Computed values

1. wurtzite AlN (No. 186), Sn_Al, charge 0, spin 1/2, about Cs symmetry, nucleus: Al with 4 N at 1.88 to 1.91 Å, 3.0 Å from the atom with the most spin, mean of 2 alike: r2SCAN on HSE06 geometries (remark: this charge is never the stable one; the isotropic part lacks core polarization) ²⁷Al Fermi contact coupling A_iso -11.5 MHz, b(²⁷Al) = (A∥ − A_iso)/2 1.07 MHz
2. sapphire (Al₂O₃), (Mg_Al–Zr_Al) defect complex, charge -1, spin 1/2, about C1 symmetry, nucleus: Al with 6 O at 1.80 to 2.00 Å, 3.27 Å from the atom with the most spin: DD-PBE0 on HSE06 geometries (remark: the isotropic part lacks core polarization) ²⁷Al Fermi contact coupling A_iso 15.0 MHz, b(²⁷Al) = (A∥ − A_iso)/2 0.79 MHz